Computed values

DFT-PBEsol run on Cr5Al (Cmmm) (remark: doubtful) finished: density of electronic states g(E) within roughly 0.2 eV on either side of the Fermi level = 0.582 states/eV per atom, spin polarisation near the Fermi level = 17.54 %, Voigt–Reuss–Hill shear modulus = 115.7 GPa, E_Hill = 285.0 GPa, maximum local spin moment = 1.535 μ_B, Poisson's ratio (Voigt–Reuss–Hill average) = 0.232
DFT-r2SCAN run on (110)-oriented V8Al surface (I4/mmm), t_film = 6.3 Å finished: density of electronic states g(E) within roughly 0.2 eV on either side of the Fermi level = 1.762 states/eV per atom
r²SCAN+D3(BJ)-ATM+SOC run on HfPdCuSi2 (I-4m2) finished: density of electronic states g(E) within roughly 0.2 eV on either side of the Fermi level = 0.253 states/eV per atom
r²SCAN+SOC run on (001)-oriented Ru5Pt4 surface (I4/mmm), t_film = 7.6 Å (remark: doubtful) finished: density of electronic states g(E) within roughly 0.2 eV on either side of the Fermi level = 1.101 states/eV per atom
DFT-PBEsol run on (11-20)-oriented Co2NiCu surface (P3m1), t_film = 3.7 Å finished: density of electronic states g(E) within roughly 0.2 eV on either side of the Fermi level = 1.213 states/eV per atom, maximum local spin moment = 1.954 μ_B
BEEF-vdW run on (11-20)-oriented Ir3Co surface (R-3m), t_film = 4.0 Å finished: density of electronic states g(E) within roughly 0.2 eV on either side of the Fermi level = 1.390 states/eV per atom, spin polarisation near the Fermi level = 5.28 %, maximum local spin moment = 1.834 μ_B
DFT (LDA) run on Y2ScRh3, (010) thin film, ≈14-Å-thick layer, film plane {110} in the underlying cubic frame, outermost Rh exchanged for Pt (remark: doubtful) finished: density of electronic states g(E) within roughly 0.2 eV on either side of the Fermi level = 0.453 states/eV per atom
r²SCAN+D4 run on B3NPAs (Cm) finished: density of electronic states g(E) within roughly 0.2 eV on either side of the Fermi level = 0.074 states/eV per atom
DFT-r2SCAN run on Ni2AgIn2, (11-20) thin film, approximately 9 Å thick, with Co on the outermost Ag sites finished: density of electronic states g(E) within roughly 0.2 eV on either side of the Fermi level = 0.586 states/eV per atom, spin polarisation near the Fermi level = -7.98 %, maximum local spin moment = 1.939 μ_B
DFT-PBEsol run on Zr2BTe (P63/mmc), (11-20) surface, 3.6 Å film finished: density of electronic states g(E) within roughly 0.2 eV on either side of the Fermi level = 0.475 states/eV per atom
DFT (LDA) run on Mg2NiAg (P4/mmm), (110) surface, 19.5 Å film finished: density of electronic states g(E) within roughly 0.2 eV on either side of the Fermi level = 0.443 states/eV per atom
DFT-HSE06 run on (110)-oriented RhBi4 surface (P4/nbm), t_film = 19.9 Å (remark: doubtful) finished: density of electronic states g(E) within roughly 0.2 eV on either side of the Fermi level = 0.404 states/eV per atom